Simulation summary

formula & symmetry & case & method & remark & result \\
\hline
CaO & - & Ag replacing Ca, 1-in-27 replacement & DFT-HSE06 & doubtful: it includes the strain energy of another functional's geometry & substitution energy E_sub 6.78 eV \\
In4GaP2As3 (100) & C2, monoclinic & t_film = 4.7 Å & HISS & doubtful & E_vac − E_F 4.36 eV \\
BaCaN4 & C2, monoclinic & neutral Ca self-interstitial, supercell size: 24 atoms, reference: pure elements & DFT-PBEsol & - & defect formation energy 2.45 eV \\
Bi2Sb4SeTe8 & - & neutral Se-on-Sb antisite (site 3 of 4) in a sheet, 30-atom cell, from the pure elements & DFT-r2SCAN & - & defect formation energy 1.25 eV \\
CaPdRhGe2 & I-4m2, tetragonal & neutral Rh antisite on the Ge site, calculated in a cell of 25 atoms & DFT-HSE06 & - & N(E) within ~0.4 eV of E_F 0.395 states/eV per atom \\
V7Al & R-3m, rhombohedral & - & DFT-HSE06 & - & N(E) within ~0.4 eV of E_F 0.885 states/eV per atom \\
Ru2IrCuAl2 (110) & P4/mmm, tetragonal & t_film = 8.4 Å & DFT (LDA) & - & E_vac − E_F 5.05 eV \\
Zr6VSb2 & P31m, trigonal & neutral interstitial H atom, supercell size: 27 atoms, reference: pure elements & DFT (LDA) & doubtful: it includes the strain energy of another functional's geometry & defect formation energy -1.09 eV \\
Pd2AsTe (010) & P21/c, monoclinic & t_film = 6.4 Å & DFT-r2SCAN & - & ⟨d_NN⟩ 2.514 Å; geometric slab thickness excluding atomic radii 5.534 Å; shortest interatomic distance 2.399 Å \\
MgHgSe2 & Pmn21, orthorhombic & neutral interstitial O atom, calculated in a cell of 32 atoms & r2SCAN-L & - & calculated widest band gap in the vicinity of the Fermi level 0.776 eV; calculated energy separation between the highest filled and lowest empty states 0.776 eV \\
Ni2AuZn (100) & I-4m2, tetragonal & t_film = 5.6 Å & MGGAC & - & E_vac − E_F 4.87 eV \\
LiFePO4 & Cmcm & Cu substituting for Fe, 1 in 4 & WC & doubtful: the moment doesn't fit the electron count, so bands are partly filled on this k-mesh & total magnetic moment per cell 12.74 Bohr magnetons; highest spin magnetic moment among all atomic sites 3.778 Bohr magnetons \\